When gaseous HfCl4(AsH3) (name: (arsine)tetrachlorohafnium) is calculated with ωB97M-V//ωB97X-D3(BJ), the Cl 3p contribution to the orbital from which the electron is removed in vertical ionisation is 50 %, the As 4p contribution to the orbital from which the electron is removed in vertical ionisation is 33 %, the As 4s contribution to the orbital from which the electron is removed in vertical ionisation is 8 %, the H 1s contribution to the orbital from which the electron is removed in vertical ionisation is 7 % and the RMS radius of the orbital vacated by vertical ionization is 2.5 Å. When the aqueous cleavage of the Si-B bond of SiH2(OH)-BH3⁻ (a cluster model of boron-doped silicon) by OH⁻ (3 additional explicit water molecules, 1 M etchant, direct pathway without adduct formation) is calculated with r²SCAN-D4/SMD//B3LYP-D4 (remark: this method missed its lab check; continuum solvation is poor at so high a charge), the Gibbs free energy of association of the separated reactants into the reactant complex at 25 °C is 16.8 kJ/mol, the G_rel of the first TS (H transfer) at 25 °C, referenced to the free reactants is 135.9 kJ/mol, the free energy ΔG_int at 25 °C of the reaction intermediate prior to bond scission relative to the free reactants is 63.9 kJ/mol, the Gibbs energy of the second transition state relative to the separated reactants (Si-O forms, Si-B breaks and H transfer, 25 °C) is 78.4 kJ/mol and the Gibbs free energy change from the separated reactants to the product complex at 25 °C is -100.7 kJ/mol. When the recoil ejection of F from the surface of initially clean TiN(100) with 2.8 F atoms added per nm² (outermost F atom with 1 F-Ti bond to the surface, 6.479 eV recoil along the outward surface normal, 0.71 nm² cell, 0 K, single trajectory) is calculated with r²SCAN molecular dynamics (remark: the fragment may still share charge with the slab where its flight was stopped), the max. F restoring force is 3.23 eV/Å, the F rise at F_max is 0.54 Å, the off-normal flight angle at the point of F escape is 0 deg, the surface-parallel component of the F kinetic energy at escape is 0.00 eV, the kinetic energy of the substrate when F clears the surface is 0.31 eV and the displacement of the most displaced slab atom as the fluorine atom clears the surface is 0.15 Å. When cation-codoped polar orthorhombic HfO2 containing Sc (6.25% of cation sites) and Nb (6.25% of cation sites) (unstressed, one Hf28Sc2Nb2O64 SQS, uniform polarization inversion, polar → tetragonal → reversed polar) is calculated with r2SCAN (remark: not checked against measurements), the energy barrier for polarization reversal is 75.8 meV per formula unit, the reaction energy of polarization switching, E_final − E_initial, without dopant rearrangement is -0.5 meV per formula unit and the spontaneous polarization Ps (half the switched charge along c) is 52.6 μC cm⁻². We ran rev-vdW-DF2 on the reaction C2H5* → C2H4* + H* on Al-terminated θ-CuAl2(001) precovered with 10.9 O per nm² (1.46 nm² cell) (remark: this method missed its lab check on clean surfaces' barriers; the layer has a lower arrangement that the search missed; the surface itself rearranges; may include a further rebuilding of the surface) and found that its change in apparent activation energy relative to the clean surface, both measured from the gas phase is -0.30 eV. We ran LC-ωPBE-D3(BJ)/SMD//B3LYP-D4 on the solution-phase reaction H2O + SiH2(OSiH3)2 → SiH2(OH)(OSiH3) + SiH3(OH) (solvent: water) (in pure water, 1 M undissociated molecules, continuum solvation only) (remark: checked against only a few measurements) and found that its reaction free energy at 25 °C is 6.5 kJ/mol. When MeOH adsorbed on fluorinated monoclinic ZrO2(-111), with 18.0 F per nm² (molecularly adsorbed at 0.75 per nm²) is calculated with r²SCAN+rVV10 (remark: the surface is metastable, as it has a lower form; a bond of the surface opens), the deformation energy of the substrate is 0.57 eV, the ΔE_def of the adsorbate is 0.04 eV, the ΔE_int of the deformed adsorbate and slab is -1.89 eV, the E_ads,nl (nonlocal dispersion part of the adsorption energy) is -0.22 eV, the adsorption-induced change in zero-point energy is 0.09 eV and the maximum harmonic frequency of the adsorbate is 3424 cm-1. We ran RPBE on rescaled rev-vdW-DF2 geometries on Ta substituting for one Ru atom at a depth of 4.2 Å in Ru/Si-terminated RuSi(110) (CsCl structure) (remark: the same calculation in rev-vdW-DF2 missed its lab check on pure metals) and found that its formation energy of substitutional Ta on the Ru site (referenced to the elemental solids) is 1.93 eV. When the aqueous cleavage of the Al-O bond of [Al(OH)3-OSi(OH)3]⁻ (a cluster model of a silicate of Al) by H2O2 (keeping its O-O bond) (3 added explicit waters, c(etchant) = 1 mol/L, via initial addition of the new group to the metal) is calculated with ωB97M-V/SMD//B3LYP-D4 (remark: this method missed its lab check; the metal has fewer neighbors than in many solids, so may react far more easily than its film; the metal may hold too few waters; ωB97M-V's barriers on metals are below measured ones; forms with a further bridge, which can be much lower, were left out), the Gibbs free energy barrier at 25 °C (largest rise from the reactants or any preceding minimum) is 73.3 kJ/mol and the log10 k (Eyring, per bond, k in s⁻¹, 25 °C, 1 M etchant) is 0.0. When the B step (close-packed, with a triangular microfacet) on the (111) surface of NiSi2 (fluorite structure, unreconstructed, terrace ending in a whole Si-Ni-Si layer, one layer high, from the vicinal (110) surface with terraces 4.4 Å wide, second lowest-energy edge termination in PBEsol at midway chemical potentials, whose least coordinated atom is Ni with 4 neighbours, with 1 fewer Si atom per period than the crystal and its terraces would have, for the Si atom with 5 neighbours within 2.80 Å) is calculated with PBEsol, the outward displacement from the bulk position normal to the vicinal surface is -0.14 Å and the mean signed deviation of bond lengths from their bulk values is -3.2 %. We ran rev-vdW-DF2 on O2 on the (211) surface of iridium and found that its change in zero-point vibrational energy (ZPVE) upon adsorption is 0.04 eV, its adsorbate net charge from Bader charge analysis is -0.71 e, its ΔΦ upon adsorption (1 adsorbate per 1.09 nm²) is 0.31 eV and its maximum harmonic vibrational wavenumber of the adsorbate is 591 cm-1. We ran RPBE on Mo on Si's site in TiSi2 (Fddd) (with a the shortest axis and c the longest) (remark: not checked against measurements) and found that its ΔEf relative to the most stable Mo site (Ti-rich limit set by E_f = 0 for a native defect) is 0.64 eV, its ΔEf relative to the most stable Mo site (Si-rich limit set by E_f = 0 for a native defect) is 5.69 eV and its formation energy above that of the most favorable Mo site, for chemical potentials at the middle of their allowed range is 3.17 eV. We ran HSE06+rVV10 on r²SCAN+rVV10 geometries on single Bi atom on freestanding 1H-MoS2 monolayer with two adjacent S column vacancies (four S atoms missing) (remark: not checked against measurements) and found that its penetration barrier through the sheet from the landing site is 2.83 eV. When Mg at the Zn position in zinc-blende ZnSe (F-43m) is calculated with DD-RSH-CAM, the only stable charge state is 0.00 e. When the gas-phase reaction TiEt4 → TiEt3 + Et is calculated with PBE0-D3(BJ), the ΔH_diss(298 K) of the bond is 240.2 kJ/mol and the ΔS of reaction at T = 298 K and p = 1 bar is 182 J/(mol K). When one CO2 molecule in amorphous SiO2 with one OH group to six Si (modelled as Si36O75H6) (at one cell's bottleneck, centred 2.14 Å from the nearest atom of the undisturbed glass, closest contact O to H 1.83 Å) is calculated with PBE0-D3(BJ) on r²SCAN+rVV10 geometries (remark: not checked against measurements; the glass is a bond-switching model; a lower path may be missing), the activation energy for permeation, from the gas phase to the top of the easiest path through the glass is 0.31 eV and the migration energy Em (deepest site to the peak of the lowest-barrier path across the glass) is 0.85 eV.